monoclinic Bi₄MgS₇ (space group Cm) by r2SCAN+rVV10 => calculated band gap 1.48 eV
InAl2P3 (space group Imm2) by HSE06 => calculated band gap 2.21 eV
tetragonal CuGaGeTe₄ (space group I4̄) by HSE06 => calculated band gap 0.79 eV
InI2 (space group Pnna) by HSE06+D3 => calculated band gap 2.10 eV
orthorhombic CsBiMo₂O₈ (space group Pccm) by HSE06 => calculated band gap 3.55 eV
rhombohedral BiScO₃ (space group R3c) by HSE06 => calculated band gap 4.46 eV
rhombohedral BaGa₂Sb₂O₇ (space group R32) by HSE06 => calculated band gap 4.32 eV
monoclinic Ta₂O₅ (space group C2) by r2SCANh => calculated band gap 3.69 eV; vs observed: Ta2O5 (phase not stated): band gap = 4.0 eV (approximate)
orthorhombic BaCdO₂ (space group Pnma) by HSE06 => calculated band gap 2.28 eV
tetragonal MgHgS₂ (space group P4̄m2) by HSE06 => calculated band gap 2.09 eV
monoclinic Cu₂ZnSiSeS₃ (space group Cm) by HSE06 => calculated band gap 2.26 eV
trigonal Tl₄Nb₂O₇ (space group P3̄m1) by HSE06 => calculated band gap 3.20 eV
TiMo2Si6 (space group C222) by r2SCAN => calculated band gap 0.00 eV
tetragonal ZrO₂ by DD-r2SCANH with spin-orbit coupling => calculated band gap 6.39 eV; vs observed: band gap = 5.8 eV (tetragonal)
Heusler Co₂FeIn (space group Fm3̄m) by r2SCAN => calculated band gap 0.00 eV
TiMo(PO4)3 (space group Cc) by HSE06 => calculated band gap 1.79 eV